{"formula": "hafnium titanium carbide HfTi5C3", "sg": "C2/m", "xc": "r²SCAN, for the best-conducting or the mean polarisation", "remark": "above a zero of ε1 at 0.87 eV that is too damped to count", "lowest plasmon energy for the electric field along the most conductive direction or averaged over directions [eV]": 16.56}